Mg2Pd2In3 in C2/m, (100) surface, 4.6 Å film by r²SCAN+SOC => E<sub>vac</sub> − E<sub>F</sub> 3.91 eV
Sr4Mg3 in Cmmm, Cu substituting for Mg, 1 in 12 by PBEsol => substitution energy E<sub>sub</sub> 0.86 eV